Simulation summary

| crystal | space group | functional | energy of mixing from CsAuTeSe2 and RbAuTeSe2 in the C2/c structure [meV/atom] |
|---|---|---|---|
| CsRbAu₂Te₂Se₄ | No. 5 | PBEsol+D3(BJ) | 3.486 |